DFT results

tetragonal Rh2 Zn3 [P4/m, No. 83] | r2SCAN meta-GGA | formation energy from the elements: -0.4 eV atom⁻¹
rhombohedral Ga1 La1 Te2 [R-3m, No. 166], temperature: 300, grain: 20 | HSE06 hybrid DFT | largest eigenvalue of the κl tensor at 300 K (HSE06 + BTE): 0.97 W/m-K | orientation-averaged phonon thermal conductivity at 300 K excluding phonon-isotope scattering (BTE with the HSE06 hybrid functional): 0.87 W/m-K | relative contribution of four-phonon processes to the scattering of heat-carrying modes at 300 K, from the Boltzmann transport equation with HSE06: 25.1 % | Λ at κ_cum/κL = 0.5 (HSE06 phonon BTE, 300 K): 8.3 nm | κph(300 K) along a from HSE06 Boltzmann transport calculations: 0.97 W/m-K | HSE06 phonon thermal conductivity in the b direction at 300 K from Boltzmann transport theory: 0.97 W/m-K